First-principles data

Q: What does r2SCAN+rVV10 give for La<sub>4</sub>AsTe<sub>2</sub>Se (P2/m)?
A: The average Bader volume per La atom is 24.1 Å³, the average Bader volume per As atom is 35.2 Å³, the average Bader volume per Te atom is 42.4 Å³ and the average Bader volume per Se atom is 33.5 Å³.

Task: estimate the r2SCAN meta-GGA result for Li2CaThS4 (P2/m).
Answer: m<sub>e</sub>* (DOS) 0.92 m_e, 300 K effective density of conduction-band states N<sub>C</sub> 2.2e+19 cm⁻³, CB1–CB2 separation 0.97 eV, hole effective mass m<sub>p</sub>* 1.4 m_e, density-of-states mass m<sub>d</sub>* for holes 3.6 m_e and N<sub>v</sub> at 300 K 1.7e+20 cm⁻³

Q: What does r2SCAN meta-GGA give for La<sub>2</sub>YGa<sub>2</sub> (P4/mbm)?
A: The unscreened Drude ħω_p is 2.78 eV, the lowest bare plasma energy over all polarisations is 2.65 eV, the ħω of the lowest plasmon is 12.43 eV, the Q<sub>LSP</sub> (−ε′/ε″) at 633 nm is 0.21, the solar absorptance α<sub>s</sub> (opaque) is 43 % and the luminous transmittance T<sub>lum</sub> for a 10 nm thin film is 33 %.

Q: What does r2SCAN shifted to the HSE06 gap give for FeAl2Se3S (P1)?
A: The n (λ = 589 nm, E at 36° to c) is 2.23, the n (λ = 589 nm, E at 58° to c) is 2.24 and the RI at 589 nm (vibration direction 31° from a) is 2.25.

Q: What does r2SCAN+U give for SrNpBr6 (R-3)?
A: The energy above the convex hull is 0.0 meV/atom and the mass per unit volume is 4.56 g/cm³.

Q: What does HSE06 hybrid DFT give for Ca<sub>2</sub>ScInO<sub>5</sub> (Cmc2<sub>1</sub>)?
A: The calculated band-gap energy is 4.31 eV.

Task: estimate the r2SCAN meta-GGA result for BaPt<sub>2</sub>Ge<sub>2</sub> (C2/c).
Answer: enthalpy of formation -0.85 eV atom⁻¹

Task: estimate the r2SCAN meta-GGA result for HfRh<sub>5</sub>Zn<sub>2</sub> (I4/mmm).
Answer: K<sub>0</sub> 215 GPa

Task: estimate the HSE06 hybrid DFT result for Cs<sub>3</sub>Ag<sub>2</sub>PdF<sub>9</sub> (P-3m1).
Answer: calculated direct band gap 0.62 eV, calculated band gap with SOC 0.61 eV and calculated minimum direct band gap with spin-orbit coupling 0.61 eV

Task: estimate the r2SCAN meta-GGA result for Sc2Pd2Au (P4/mbm).
Answer: nearest-neighbour Sc–Pd distance 2.65 Å and nearest-neighbour Pd–Au distance 2.88 Å

Q: What does HSE06 hybrid DFT give for K<sub>2</sub>AuH (Cmcm)?
A: The calculated band-gap energy is 0.61 eV.

Task: estimate the r2SCAN+U shifted to the HSE06 gap result for LiBaCoF6 (P21/c).
Answer: direct absorption edge (α = 1 μm⁻¹) 4.42 eV, calculated excess of the optical onset over the energy gap 0.03 eV, direct absorption edge (α = 10 μm⁻¹) 5.12 eV, optical absorption coefficient for vertical transitions at a wavelength of 589 nm 0.00 per μm and ideal solar cell efficiency η (thickness L = 0.5 μm, direct absorption) 0.0 %

Task: estimate the r2SCAN meta-GGA result for NiIr<sub>2</sub>Zn (C2/m).
Answer: imaginary dielectric function ε<sub>2</sub> (interband only) at 0.5 eV 119, imaginary dielectric function ε<sub>2</sub> (interband only) at 0.75 eV 68, imaginary dielectric function ε<sub>2</sub> (interband only) at 1 eV 50, imaginary dielectric function ε<sub>2</sub> (interband only) at 1.25 eV 41, imaginary dielectric function ε<sub>2</sub> (interband only) at 1.5 eV 39 and imaginary dielectric function ε<sub>2</sub> (interband only) at 2 eV 23

Q: What does r2SCAN meta-GGA give for IrPd<sub>5</sub> (P-6m2)?
A: The magnetic moment per atom is 0.40 μB per atom.

Task: estimate the r2SCAN meta-GGA result for Mn<sub>2</sub>Ni<sub>4</sub>Zn<sub>2</sub>C (I4/mmm).
Answer: nearest-neighbour Ni–C distance 1.90 Å, nearest-neighbour Mn–C distance 1.96 Å and nearest-neighbour Ni–Zn distance 2.59 Å

Task: estimate the r2SCAN meta-GGA result for KTaV<sub>2</sub>O<sub>8</sub> (Pnma).
Answer: atomic volume 15.2 Å3/atom